Simulation summary

BaSrIrNiO6 [F-43m] by HSE06 hybrid DFT (remark: doubtful: the cell and its end members may not have kept one structure) → energy relative to the composition-weighted average of Ba2IrNiO6 and Sr2IrNiO6 in their Fm-3m forms 5.610 meV atom⁻¹